* orthorhombic Al$_2$Ca$_2$Se$_5$ in Ima2: hybrid DFT (HSE06) ΔH$_f$ -1.4 eV/atom
* Sr2IrH5 in I4mm, +3.6% uniaxial strain along [001]: hybrid DFT (HSE06) avg. transverse strain ε$_T$ -0.668 %
* LaRuSn3 in I4mm: DFT (r2SCAN) ρλ figure of merit for c-axis transport 15.29 10⁻¹⁶ Ω m²
* tetragonal ordered Cd$_{0.25}$Hg$_{0.5}$Zn$_{0.25}$Te in I$\bar{4}$: MACE-MPA-0 (machine-learned potential) elastic constant C$_{44}$ 21.22 GPa, Poisson's ratio (Hill) 0.322, aggregate compressional wave velocity V$_P$ 2.944 km/s, polycrystalline transverse sound velocity 1.508 km/s, elastic-constant Debye temperature T$_D$ 153.8 K
* cubic Ca$_2$FeH$_6$ (calcium iron hydride) in Fm$\bar{3}$m: B3LYP computed bandgap energy 4.2 eV
* Ta6TiVCo4 in Amm2: DFT (r2SCAN) mass density 13.23 g/cm^3, ⟨d$_{NN}$⟩ 2.529 Å, lattice parameter along the a axis 4.947 Å, unit-cell parameter b 8.471 Å, c lattice constant 8.508 Å, mean Ti–neighbor distance (15 nearest neighbors) 2.950 Å
* hexagonal ScRbO$_2$ in P6$_3$/mmc, +2% uniaxial strain along [1-100]: MS0 ΔE vs. the undeformed cell 4.022 meV/atom, σ (uniaxial, tension positive) 3.869 GPa
* Sn4S3Se3Te2 in P3m1: r2SCAN+rVV10 bulk modulus K 32 GPa